Simulation summary

Crystal  Space group  Method  Atomic volume [Å3/atom]
AgAlTi$_2$  P4/mmm  PBEsol  16.0
Fr4ZnSb2  R-3m  rVV10  54.3